{"compound": "Cr₂Ru₂C", "space_group": "P-3m1, trigonal", "system": "treated as non-magnetic", "method": "r2SCAN meta-GGA", "volume [Å³/atom]": 11.2}